crystal	symmetry	system	method	DOS near E$_F$ (about ±0.4 eV) [states/eV per atom]
Nb4O5	P42/nmc	La substituting for Nb, 1 in 16	PBEsol	0.337